Simulation summary

| crystal | method | result |
|---|---|---|
| sulfur-bridged silicon dimer terminated by NC– (left) and –F (right) at a strain of +1.6% | VASP (PBE, initial state) | N 1s XPS peak shift -1.08 eV; right-atom Si 2p BE shift 0.74 eV |
| +0.5%-strained surface with H–Si(NH)–O–Si–H dimers | VASP (PBE, initial state) | N 1s XPS peak shift -0.30 eV; Si 2p core-level shift of the left atom 0.34 eV |
| H–Si(NH)–O–Si(O)–OCH3 dimer configuration (ε = +2%) | VASP (PBE, half hole) | N 1s XPS peak shift -1.74 eV; right-atom Si 2p BE shift 1.97 eV |
| +2% strained H-Si(CH2)(NH)-O-Si-OH dimer | Quantum ESPRESSO (PBE, equivalent core) | N 1s XPS peak shift -1.11 eV; right-atom Si 2p BE shift 1.77 eV |
| H3C–Si(μ-O)Si(NH)–Br dimer structure subjected to −1% strain | VASP (PBE, initial state) | N 1s XPS peak shift -0.11 eV; right-atom Si 2p BE shift 1.04 eV |